Calculated properties

formula & space group & case & method & remark & result \\
\hline
AgTi$_{3}$ (100) surface & P4/nmm, tetragonal & 8.6-Å-thick slab & r2SCAN & - & mean NN distance 2.780 angstrom; separation of the film's two opposite outermost atomic planes 7.165 angstrom; shortest interatomic distance 2.654 angstrom \\
PtIr$_{3}$ (100) surface & I4/mmm, tetragonal & 7.7-Å-thick slab & r2SCAN & - & mean NN distance 2.660 angstrom; separation of the film's two opposite outermost atomic planes 5.817 angstrom; shortest interatomic distance 2.641 angstrom \\
Ga$_{2}$CuTe$_{4}$ & - & film with its surfaces parallel to the (101) planes, roughly 10 angstroms thick, using the ordered phase's crystallographic axes, outermost tellurium atoms replaced by selenium & PBEsol & - & mean NN distance 2.474 angstrom; out-of-plane distance between the outermost atoms 8.847 angstrom; distance from a substituted site to the nearest host atom in the film 2.295 angstrom \\
PbRa$_{2}$TeO$_{6}$ (110) surface & Fm$\bar{3}$m, cubic & 9.2-Å-thick slab & HSE06 & - & mean NN distance 2.142 angstrom; separation of the film's two opposite outermost atomic planes 8.460 angstrom; shortest interatomic distance 1.878 angstrom \\
AcBr2I & Cmcm & (001) surface, 9.5 Å film & HSE06 & - & mean NN distance 3.211 angstrom; separation of the film's two opposite outermost atomic planes 8.385 angstrom; shortest interatomic distance 3.102 angstrom \\
Ni2P2O7 & C2/m & (110) surface, 14.9 Å film & HSE06 & not the ground state & mean NN distance 1.614 angstrom; separation of the film's two opposite outermost atomic planes 14.00 angstrom; shortest interatomic distance 1.512 angstrom \\
CrNb$_{4}$N$_{5}$ (100) surface & I4/m, tetragonal & 10.3-Å-thick slab & r2SCAN & - & mean NN distance 2.078 angstrom; separation of the film's two opposite outermost atomic planes 9.711 angstrom; shortest interatomic distance 1.991 angstrom \\
Ni$_{2}$Sc$_{3}$Mg$_{2}$ & - & film with its surfaces parallel to the (110) planes, roughly 11 angstroms thick, using the ordered phase's crystallographic axes, outermost magnesium atoms replaced by lithium & PBEsol & - & mean NN distance 2.610 angstrom; out-of-plane distance between the outermost atoms 10.47 angstrom; distance from a substituted site to the nearest host atom in the film 2.613 angstrom \\
AuZr (101) surface & P4/nmm, tetragonal & 12.2-Å-thick slab & r2SCAN & - & mean NN distance 2.851 angstrom; separation of the film's two opposite outermost atomic planes 11.51 angstrom; shortest interatomic distance 2.817 angstrom \\
Au2AgCuIn & R3m & (11-20) surface, 8.9 Å film & r2SCAN & - & mean NN distance 2.647 angstrom; separation of the film's two opposite outermost atomic planes 8.982 angstrom; shortest interatomic distance 2.482 angstrom \\
AgPt$_{8}$ (100) surface & I4/mmm, tetragonal & 15.1-Å-thick slab & r2SCAN & - & mean NN distance 2.693 angstrom; separation of the film's two opposite outermost atomic planes 13.62 angstrom; shortest interatomic distance 2.666 angstrom \\
Zn$_{2}$La$_{3}$ (101) surface & I4/mmm, tetragonal & 3.7-Å-thick slab & r2SCAN & - & mean NN distance 3.094 angstrom; separation of the film's two opposite outermost atomic planes 2.746 angstrom; shortest interatomic distance 3.062 angstrom \\
CrB-type MnB (100) surface & - & 7.3-Å-thick slab & r2SCAN & - & mean NN distance 1.956 angstrom; separation of the film's two opposite outermost atomic planes 6.055 angstrom; shortest interatomic distance 1.696 angstrom \\
Sn$_{2}$CuAuPd & - & film with its surfaces parallel to the (11$\bar{2}$0) planes, roughly 9 angstroms thick, using the ordered phase's crystallographic axes, outermost tin atoms replaced by bismuth & PBEsol & - & mean NN distance 2.658 angstrom; out-of-plane distance between the outermost atoms 7.392 angstrom; distance from a substituted site to the nearest host atom in the film 2.674 angstrom \\
MnCoS$_{3}$ (010) surface & P2$_{1}$/m, monoclinic & 9.8-Å-thick slab & PBEsol & doubtful & mean NN distance 2.156 angstrom; separation of the film's two opposite outermost atomic planes 8.983 angstrom; shortest interatomic distance 2.078 angstrom \\
Ca2PdAu & - & (110) film, about 10 Å thick, with Mg for the outermost Ca & PBEsol & - & mean NN distance 2.751 angstrom; out-of-plane distance between the outermost atoms 7.129 angstrom; distance from a substituted site to the nearest host atom in the film 2.653 angstrom \\
AgCu4Al2 & I4/mmm & (100) surface, 4.5 Å film & r2SCAN & - & mean NN distance 2.509 angstrom; separation of the film's two opposite outermost atomic planes 3.355 angstrom; shortest interatomic distance 2.461 angstrom \\
TaCu2Al & P4/mmm & (110) surface, 4.0 Å film & r2SCAN & - & mean NN distance 2.528 angstrom; separation of the film's two opposite outermost atomic planes 2.620 angstrom; shortest interatomic distance 2.495 angstrom \\
CoBa$_{2}$B$_{2}$O$_{6}$ (010) surface & C2/m, monoclinic & 7.9-Å-thick slab & HSE06 & not the ground state & mean NN distance 1.646 angstrom; separation of the film's two opposite outermost atomic planes 7.644 angstrom; shortest interatomic distance 1.345 angstrom \\
Ir$_{2}$BaAs$_{2}$ (100) surface & I4/mmm, tetragonal & 6.1-Å-thick slab & r2SCAN & - & mean NN distance 2.619 angstrom; separation of the film's two opposite outermost atomic planes 4.618 angstrom; shortest interatomic distance 2.364 angstrom \\
Ag$_{2}$PtBa$_{4}$ (110) surface & C2/m, monoclinic & 13.5-Å-thick slab & r2SCAN & - & mean NN distance 3.012 angstrom; separation of the film's two opposite outermost atomic planes 12.55 angstrom; shortest interatomic distance 2.814 angstrom \\
AgFeKF$_{6}$ (100) surface & C2, monoclinic & 8.8-Å-thick slab & HSE06 & - & mean NN distance 1.994 angstrom; separation of the film's two opposite outermost atomic planes 7.814 angstrom; shortest interatomic distance 1.810 angstrom \\
Cs2CuAuCl6 & I4/mmm & (100) surface, 7.1 Å film & HSE06 & - & mean NN distance 2.509 angstrom; separation of the film's two opposite outermost atomic planes 6.989 angstrom; shortest interatomic distance 2.119 angstrom \\
BaCa2Mg & P4/mmm & (110) surface, 5.5 Å film & r2SCAN & - & mean NN distance 3.527 angstrom; separation of the film's two opposite outermost atomic planes 3.312 angstrom; shortest interatomic distance 3.267 angstrom \\